L12 Pd₃Au | PBEsol | atomic volume 15 Å³/atom
orthorhombic Fe₃Co₂Pd (space group Cmmm, #65) | MACE-MPA-0 (machine-learned potential) (remark: doubtful: it relaxed to a cell whose proportions differ from the given one's by over 8%) | atomic volume 13 Å³/atom